DFT results

Crystal & Space group & Functional & Result \\
\hline
Na$_2$PbP$_4$O$_{12}$ & P4/nbm & DFT (r2SCAN) & number of electrons in occupied 2p states per O atom 5.0; oxygen 2p band centre (filled states only, valence band top at zero) -3.02 eV \\
Ba$_2$ZnPN & P2$_1$/m & r²SCAN+rVV10 & number of electrons in occupied 5p states per Ba atom 6.0; barium 5p band centre (filled states only, valence band top at zero) -12.77 eV; number of electrons in occupied 3d states per Zn atom 9.9; zinc 3d band centre (filled states only, valence band top at zero) -6.81 eV; number of electrons in occupied 3p states per P atom 4.7; phosphorus 3p band centre (filled states only, valence band top at zero) -1.74 eV \\
InBi3 & C222 & r²SCAN+rVV10 & number of electrons in occupied 5s states per In atom 1.4; In 5s-band center vs. E$_F$ (occupied states) -4.93 eV; number of electrons in occupied 5p states per In atom 1.8; number of electrons in occupied 6s states per Bi atom 1.8; Bi 6s-band center vs. E$_F$ (occupied states) -10.84 eV; number of electrons in occupied 6p states per Bi atom 3.1 \\
sodium cadmium gallium fluoride (NaCd$_2$GaF$_8$) & Cmmm & DFT (r2SCAN) & number of electrons in occupied 2p states per F atom 5.7; fluorine 2p band centre (filled states only, valence band top at zero) -1.75 eV \\
BaGe2O5 & Cmce & DFT (r2SCAN) & number of electrons in occupied 5p states per Ba atom 5.9; barium 5p band centre (filled states only, valence band top at zero) -10.49 eV; number of electrons in occupied 4s states per Ge atom 0.6; germanium 4s band centre (filled states only, valence band top at zero) -7.66 eV; number of electrons in occupied 4p states per Ge atom 1.0; germanium 4p band centre (filled states only, valence band top at zero) -4.55 eV \\
CaLa$_2$PdPt$_2$Sn$_3$ & Amm2 & DFT (r2SCAN) & number of electrons in occupied 5d states per Pt atom 9.1; Pt 5d-band center vs. E$_F$ (occupied states) -3.29 eV; number of electrons in occupied 5s states per Sn atom 1.4; Sn 5s-band center vs. E$_F$ (occupied states) -7.46 eV; number of electrons in occupied 5p states per Sn atom 2.9; Sn 5p-band center vs. E$_F$ (occupied states) -2.66 eV \\
Ba-Ga-Sn compound BaGa$_2$Sn$_3$ & P6/mmm & DFT (r2SCAN) & number of electrons in occupied 5s states per Sn atom 1.5; Sn 5s-band center vs. E$_F$ (occupied states) -6.76 eV; number of electrons in occupied 5p states per Sn atom 2.6; Sn 5p-band center vs. E$_F$ (occupied states) -3.20 eV \\
BaCaAsH & P63mc & r²SCAN+rVV10 & number of electrons in occupied 5p states per Ba atom 6.0; barium 5p band centre (filled states only, valence band top at zero) -12.64 eV; number of electrons in occupied 4s states per As atom 1.8; arsenic 4s band centre (filled states only, valence band top at zero) -8.59 eV; number of electrons in occupied 4p states per As atom 5.0; arsenic 4p band centre (filled states only, valence band top at zero) -0.49 eV \\
Sc(SeO$_3$)(OH) & P-1 & DFT (r2SCAN) & number of electrons in occupied 3d states per Sc atom 1.1; scandium 3d band centre (filled states only, valence band top at zero) -2.93 eV; number of electrons in occupied 1s states per H atom 0.3; hydrogen 1s band centre (filled states only, valence band top at zero) -5.32 eV; number of electrons in occupied 4p states per Se atom 2.1; selenium 4p band centre (filled states only, valence band top at zero) -4.62 eV \\
Mg-Zn-Ga compound MgZn$_5$Ga$_2$ & Immm & DFT (r2SCAN) & number of electrons in occupied 3d states per Zn atom 10; Zn 3d-band center vs. E$_F$ (occupied states) -7.75 eV; number of electrons in occupied 4s states per Ga atom 1.6; Ga 4s-band center vs. E$_F$ (occupied states) -6.81 eV; number of electrons in occupied 4p states per Ga atom 3.5; Ga 4p-band center vs. E$_F$ (occupied states) -3.27 eV \\
Ca-La-Cu compound CaLa$_2$Cu$_2$ & P4/mbm & DFT (r2SCAN) & number of electrons in occupied 5d states per La atom 2.6; La 5d-band center vs. E$_F$ (occupied states) -1.49 eV; number of electrons in occupied 4f states per La atom 0.1; La 4f-band center vs. E$_F$ (occupied states) -1.42 eV; number of electrons in occupied 3d states per Cu atom 9.7; Cu 3d-band center vs. E$_F$ (occupied states) -3.15 eV \\
C13H12Cl2FeN3O3 & P-1 & r²SCAN+rVV10 & number of electrons in occupied 2p states per N atom 3.6; nitrogen 2p band centre (filled states only, valence band top at zero) -4.52 eV; number of electrons in occupied 1s states per H atom 0.7; hydrogen 1s band centre (filled states only, valence band top at zero) -5.84 eV; number of electrons in occupied 3d states per Fe atom 5.8; iron 3d band centre (filled states only, valence band top at zero) -4.10 eV \\
TiNbCP & P-3m1 & DFT (r2SCAN) & number of electrons in occupied 3d states per Ti atom 2.8; Ti 3d-band center vs. E$_F$ (occupied states) -2.81 eV; number of electrons in occupied 4d states per Nb atom 4.1; number of electrons in occupied 2p states per C atom 3.3; C 2p-band center vs. E$_F$ (occupied states) -4.00 eV; number of electrons in occupied 3p states per P atom 3.7 \\
lanthanum disilicide & P6/mmm & DFT (r2SCAN) & number of electrons in occupied 5d states per La atom 2.2; La 5d-band center vs. E$_F$ (occupied states) -2.58 eV; number of electrons in occupied 4f states per La atom 0.2; La 4f-band center vs. E$_F$ (occupied states) -1.23 eV; number of electrons in occupied 3p states per Si atom 2.8; Si 3p-band center vs. E$_F$ (occupied states) -3.86 eV \\
europium aluminum germanide (EuAl$_2$Ge) & Pnma & DFT (r2SCAN) & number of electrons in occupied 5d states per Eu atom 1.8; Eu 5d-band center vs. E$_F$ (occupied states) -3.04 eV; number of electrons in occupied 4f states per Eu atom 6.8; Eu 4f-band center vs. E$_F$ (occupied states) -0.43 eV; number of electrons in occupied 3p states per Al atom 2.0; Al 3p-band center vs. E$_F$ (occupied states) -3.72 eV \\
cubic antiperovskite Ba$_3$BiN & - & r²SCAN+rVV10 & number of electrons in occupied 5p states per Ba atom 6.0; barium 5p band centre (filled states only, valence band top at zero) -13.67 eV; number of electrons in occupied 6s states per Bi atom 1.8; bismuth 6s band centre (filled states only, valence band top at zero) -10.18 eV; number of electrons in occupied 6p states per Bi atom 4.8; bismuth 6p band centre (filled states only, valence band top at zero) -1.70 eV \\